According to hybrid DFT (HSE06), a (100) slab of MnMg3O4 (I4/mmm, #139) (4.3 Å thick) (remark: not the ground state) has a maximum site-projected spin moment of 4.365 μB.